First-principles data

crystal & functional & remark & static dielectric constant \\
\hline
amorphous La$_{0.51}$Ti$_{0.49}$O$_{1.745}$ & r²SCAN & a learned potential made the glass & 23.775 \\
amorphous Ta$_{0.63}$Ti$_{0.37}$O$_{2.315}$ & r²SCAN & a learned potential made the glass & 21.751 \\
amorphous Ga50In50 oxide & r²SCAN & a learned potential made the glass & 14.004 \\
amorphous Si$_{0.91}$Mg$_{0.09}$O$_{1.91}$ & r²SCAN & a learned potential made the glass & 4.372 \\
amorphous Hf$_{0.53}$Ta$_{0.31}$Si$_{0.16}$O$_{2.155}$ & r²SCAN & a learned potential made the glass & 16.142 \\
amorphous Zn$_{0.5}$Al$_{0.34}$Ga$_{0.16}$O$_{1.25}$ & r²SCAN & a learned potential made the glass & 10.461 \\
amorphous Ge$_{12}$Se$_{73}$Sn$_{15}$ & r²SCAN & a learned potential made the glass & 11.939 \\
amorphous Si$_{0.89}$Ca$_{0.11}$O$_{1.89}$ & r²SCAN & a learned potential made the glass & 5.012 \\
amorphous Al$_{0.61}$Hf$_{0.3}$Zr$_{0.09}$O$_{1.695}$ & r²SCAN & a learned potential made the glass & 13.012 \\
amorphous Hf61Zr23Sr16 oxide & r²SCAN & a learned potential made the glass & 19.063 \\
amorphous Al$_{0.59}$Na$_{0.3}$Ti$_{0.11}$O$_{1.255}$ & r²SCAN & a learned potential made the glass & 7.991 \\
amorphous Si$_{0.54}$Al$_{0.31}$P$_{0.15}$O$_{1.92}$ & r²SCAN & a learned potential made the glass & 4.375 \\
amorphous SiBAlO$_x$N$_y$ (Si:B:Al = 42:37:21, O:N = 53:47) & r²SCAN & a learned potential made the glass & 6.026 \\
amorphous Sn51Ga35W14 oxide & r²SCAN & a learned potential made the glass & 13.391 \\
amorphous Ge28Se36Te36 & r²SCAN & a learned potential made the glass & 14.389 \\
amorphous Zr$_{0.65}$Hf$_{0.35}$O$_2$ & r²SCAN & a learned potential made the glass & 23.032 \\
amorphous Zn$_{0.67}$Ga$_{0.33}$O$_{1.165}$ & r²SCAN & a learned potential made the glass & 12.270 \\
amorphous SiBaAlO$_x$N$_y$ (Si:Ba:Al = 63:22:15, O:N = 81:19) & r²SCAN & a learned potential made the glass & 8.400 \\
amorphous Si84Ca16 oxynitride with 67% N & r²SCAN & a learned potential made the glass & 8.314 \\
amorphous SiCaO$_x$N$_y$ (Si:Ca = 54:46, O:N = 90:10) & r²SCAN & a learned potential made the glass & 9.007 \\
amorphous Sb$_{35}$Se$_{35}$Te$_{30}$ & r²SCAN+rVV10 & a learned potential made the glass & 39.4 \\
amorphous SiAlCaO$_x$N$_y$ (Si:Al:Ca = 72:22:6, O:N = 30:70) & r²SCAN & a learned potential made the glass & 8.253 \\
K-doped SiO₂ glass (24 cation % K) & r²SCAN & a learned potential made the glass & 5.151 \\
amorphous Ge$_{31}$Se$_{52}$Te$_{17}$ & r²SCAN & a learned potential made the glass & 10.859 \\
amorphous Ge$_8$Se$_{92}$ & r²SCAN & a learned potential made the glass & 7.865 \\
amorphous Si–C–N–H (37 at.% Si, 31 at.% C, 14 at.% N and 18 at.% H, 2.300 g/cc) & r²SCAN & a learned potential made the glass & 8.387 \\
amorphous Ge$_{24}$Sb$_{15}$Si$_{16}$Te$_{45}$ & r²SCAN & a learned potential made the glass & 22.524 \\
amorphous Si$_{0.78}$Ge$_{0.12}$Al$_{0.1}$O$_{1.95}$ & r²SCAN & a learned potential made the glass & 4.351 \\
amorphous Si78Mg14Ge8 oxide & r²SCAN & a learned potential made the glass & 4.826 \\
amorphous HfLaO$_x$N$_y$ (Hf:La = 53:47, O:N = 51:49) & r²SCAN & a learned potential made the glass & 26.308 \\
amorphous As$_{18}$Ge$_{36}$Te$_{46}$ & r²SCAN & a learned potential made the glass & 24.296 \\
amorphous In$_{0.53}$Ga$_{0.47}$O$_{1.5}$ & r²SCAN & a learned potential made the glass & 13.757 \\